Simulation summary

We ran HSE06 on the (110) surface of TaMn2Si (space group Fm-3m) (4.1 Å film) and found that its net magnetization is 1.25 μB per atom.
We ran r2SCAN on Mn2CuAs2O8 (space group P-1) and found that its net magnetization is 0.85 μB per atom.